Computed values

* AlCuTe2 [I-42d]: r2SCAN+rVV10 net magnetization 0.00 μ_B/atom
* Nb5Si3 [P63/mcm]: r2SCAN ΔE_f -0.63 eV/atom [lab value: Nb5Si3 (I4/mcm): formation enthalpy -116 kcal/mol (298 K)]
* BaAl2Si2 [I4/mmm]: PBEsol net magnetization 0.00 μ_B/atom
* Pa3Bi [I4/mmm], (101) surface: r2SCAN+rVV10 surface energy 1.66 J m⁻²
* Th3GeO8 [I-42m]: HSE06 calculated lowest direct bandgap 6.09 eV
* B2La3N3Ni2(001) [I4/mmm]: RPBE DFT-RPBE H2 dissociation barrier starting from the gas-phase molecule 0.25 eV, E_TS for H2 dissociation in RPBE 0.25 eV, RPBE dissociative adsorption energy of H2 (adjacent fragments) -0.19 eV
* L12 Pt3Sc(111) [Pm-3m]: r2SCAN+rVV10 surface energy 2.32 J m⁻²
* Li4N3Ta [Ibca], hydrogen at an interstitial site (H(i)): the study of a defect (r2SCAN, against HSE06's band edges) E_f(H_i⁺, E_F = E_VBM) -0.77 eV, ΔH_f of the defect at E_F = E_VBM + E_g/2 in its most favorable growth limit 1.13 eV
* H2O6Se2Sr [P-1]: r2SCAN ε_∞ (r2SCAN) 2.95
* fourfold vacancy beside Sc in HfO2 at Δμ(O) = −3 eV: VASP (PBEsol, Makov-Payne) first-electron trap depth 1.47 eV, relaxation energy (1st e⁻) 1.07 eV, effective correlation energy U_eff 0.408 eV
* BaIn3Lu2 [I4/mmm]: PBE average volume per atom 33.7 A^3/atom
* AlO6Pb2Sb [Fm-3m]: r2SCAN+rVV10 electron DOS mass 0.37 m0, smallest principal value of the conduction-band effective mass tensor 0.37 m0, electron effective mass in the heaviest direction 0.37 m0, energy of the next band above the CBM at the same k-point, relative to the CBM 4.88 eV, valence-band DOS effective mass 2.11 m0, hole effective mass in the lightest direction 0.70 m0